3C-SiC [F-43m], Al_C center, charge +3, 2 unpaired electrons, Al relaxed off the site, like an interstitial beside a vacancy, no free-carrier scattering, 1e20 defects/cm³ / PBEsol (partly with r2SCAN force constants) + T-matrix and Boltzmann transport (remark: the same calculation in r2SCAN missed its lab check on dopants that give free carriers; the defect's scattering is probably a little low; leaves out scattering by the defect's spin or reorientation; may not be converged in the phonon mesh; from a small supercell, whose images affect the defect strongly) / phonon thermal conductivity at 200 K: 209 W m-1 K-1 / phonon thermal conductivity at 400 K: 124 W m-1 K-1 / phonon thermal conductivity at 600 K: 91.6 W m-1 K-1